Simulation summary

A neutral Sn-on-Mg antisite (site 1 of 2) in Mg2PbSnSe4 in Pmm2 (32-atom cell, from the pure elements) was studied in PBEsol, where its defect formation energy equals 1.61 eV.